Crystal	Symmetry	Case	Functional	Remark	Result
ordered Al$_{0.5}$In$_{0.5}$N	Cm	-	MACE-MPA-0 (machine-learned potential)	-	formation energy -0.69 eV per atom
Ru$_2$NiAl$_3$	Cmmm	gold replacing ruthenium (Au$_{Ru}$), doped with 25% gold and biaxially strained by +0.75% in the (001) plane	LDA	-	density of states within about 0.4 eV of the Fermi level 0.355 states/eV per atom
CrSBr	Pmmn	nanosheet, 2L	rev-vdW-DF2	-	electron affinity 5.54 eV
PtNiCuAl$_2$	P3m1	-	revPBE	doubtful: it includes the strain energy of another functional's geometry	formation energy -0.49 eV per atom
PdTe$_2$	Pa-3	-	rev-vdW-DF2	doubtful	theoretical gap between filled and empty levels 0.104 eV
Cd2SSe	P4/nmm	As substituting for S, 1 in 8	LDA	doubtful: it includes the strain energy of another functional's geometry	substitution energy 1.93 eV
ordered GaP$_{0.5}$Sb$_{0.5}$	P3m1	silicon replacing antimony (Si$_{Sb}$), site fraction 1/9	GGA-PBE	-	density of states within about 0.4 eV of the Fermi level 0.097 states/eV per atom
HfO$_2$ (100) surface	P4$_2$/nmc	t$_{film}$ = 10.8 Å	GGA-PBE	-	mean distance to the nearest neighbour 2.031 Å; distance between the film's outermost nuclei 9.398 Å; shortest distance between two atoms 2.005 Å
Ga6N5P	P3m1	neutral Ga vacancy (site 6 of 6), 36-atom cell, from the pure elements	PET-OMat-S (machine-learned potential)	-	formation energy 4.69 eV
LaGe2NbO8	I-4m2	-	LDA	-	elastic constant C44 54.03 GPa; highest zone-centre vibration of the computed cell 881.6 cm⁻¹; Poisson's ratio (Hill average) 0.344; longitudinal speed of sound in a polycrystal 6.971 km/s; transverse speed of sound in a polycrystal 3.397 km/s; elastic Debye temperature 491.8 K
ordered NbWS$_{0.5}$Se$_{3.5}$	Pm	-	GFN1-xTB (tight binding)	-	density of states within about 0.4 eV of the Fermi level 0.545 states/eV per atom
ordered Hf$_{0.5}$Ti$_{0.5}$NbC$_2$ (010) surface	C2/m	t$_{film}$ = 7.9 Å	r²SCAN	-	work function 3.68 eV
Mn2CoNi	P4/mmm	-	GGA-PBEsol	-	magnetic moment 2.18 μB per atom
AlN	-	nanosheet	HSE	-	ionization energy 6.05 eV
ordered K$_{0.5}$Li$_{0.5}$BiO$_3$	R32	-	GGA-PBEsol	-	highest zone-centre vibration of the computed cell 641.9 cm⁻¹
NbW$_4$	I4/mmm	-	GGA-PBEsol	-	density of states within about 0.2 eV of the Fermi level 0.342 states/eV per atom
Co$_2$PtPdSi$_4$	Pm	neutral antisite silicon on the palladium sublattice (Si$_{Pd}$), 32-atom simulation cell	r²SCAN	-	density of states within about 0.4 eV of the Fermi level 0.270 states/eV per atom
NiPS3	C2/m	-	r²SCAN	not the ground state	magnetic moment 0.40 μB per atom
NiO	-	(001) film, about 8 Å thick	GGA-PBE	not the ground state	work function 4.40 eV
Sc4In2AlGaN8	Fmm2	-	r²SCAN	-	electron effective mass 0.73 electron masses
CuInSSe	Cc	(010) surface, 12.2 Å film	GGA-PBE	-	surface energy 0.33 J/m²
Pb$_3$Sn	-	(0001)-cut slab, ca. 11 Å thick, outermost lead exchanged for germanium	LDA	-	theoretical band gap 0.00 eV
InAlO$_3$	R32	-	GGA-PBE	-	shear modulus (Hill average) 83.65 GPa; Young's modulus (Hill average) 218.3 GPa; elastic constant C11 330.0 GPa; elastic constant C12 157.5 GPa; elastic constant C13 108.2 GPa; elastic constant C33 283.3 GPa
InGaO$_3$ (0001) surface	R-3	t$_{film}$ = 9.5 Å	WC	-	electron affinity 4.64 eV